First-principles data

## grain boundary diffusion of H along the Σ5 (310)[001] symmetric tilt grain boundary in fcc Rh
RPBE results
remark: the same calculation in r2SCAN missed its lab check
migration activation energy E_m of the H interstitial along [001]: 0.14 eV
migration activation energy E_m of the H interstitial along [1-30]: 0.09 eV

## H diffusion along the [1-100] symmetric tilt boundary with a (11-22) boundary plane in hcp Ru
r2SCAN results
remark: this method missed its lab check
migration activation energy E_m of the H interstitial along [1-100]: 0.62 eV
migration activation energy E_m of the H interstitial along [11-2-3]: 0.45 eV